Calculated properties

1. orthorhombic ordered W0.75Mo0.25 (space group #65), keeping the W3Cr lattice: HISS electronic DOS in a window of about ±0.2 eV centered on the Fermi energy 0.300 states/eV per atom, mean carrier speed at the Fermi energy 9.082 10⁵ m/s
2. A15 Cr3Si, ε_biax = -2.4% in the (110) plane: v2-sregTM electronic DOS in a window of about ±0.2 eV centered on the Fermi energy 0.655 states/eV per atom
3. trigonal MoHfS3Te (space group #156), under an applied pressure of 1 GPa: r2SCAN+D3(BJ) wavenumber of the lowest-lying optical phonon at the Brillouin zone centre (negative if imaginary) 25.65 cm-1
4. YRhC2 (space group Amm2), -2% uniaxial strain along [010]: HSE06 wavenumber of the lowest-lying optical phonon at the Brillouin zone centre (negative if imaginary) 146.1 cm-1
5. CaLaPd2Sb2 (space group P-3m1), on the lattice of BaLaPd2Sb2: PBEsol electronic DOS in a window of about ±0.2 eV centered on the Fermi energy 0.300 states/eV per atom
6. orthorhombic V2ScN2 (space group #71): PBEsol K_0 206 GPa
7. tetragonal In2AuTi (space group #123), ε_[001] = -1.2%, uniaxial: r2SCAN calculated band gap E_g 0.00 eV
8. cubic V2BaKO6 (space group #225): GAM electronic DOS in a window of about ±0.2 eV centered on the Fermi energy 0.260 states/eV per atom
9. orthorhombic ordered Mg0.75Hg0.25Se (space group #65): HSE06 cell volume per atom 21.4 Å^3/atom
10. tetragonal ZnNi6W (space group #123): r2SCAN cell volume per atom 11.3 Å^3/atom
11. tetragonal AlInZnS4 (space group #82): PBEsol heat of formation -0.84 eV atom⁻¹
12. trigonal SnTe2 (space group #164): LDA cell volume per atom 29.3 Å^3/atom
13. rhombohedral Zn2Si (space group #166): r2SCAN+rVV10 electronic DOS in a window of about ±0.2 eV centered on the Fermi energy 0.290 states/eV per atom
14. tetragonal ordered Sn0.1Ge0.3Si0.6 (space group #119): LDA heat of formation 0.06 eV atom⁻¹
15. orthorhombic AgNa2Cl3 (space group #71), (001) biaxial strain, ε_∥ = +2%, ε_⊥ = 0: rMGGAC calculated direct band gap 3.812 eV
16. VMnRu2 (space group P4/mmm): r2SCAN-L (remark: doubtful: it includes the strain energy of another functional's geometry) heat of formation -0.23 eV atom⁻¹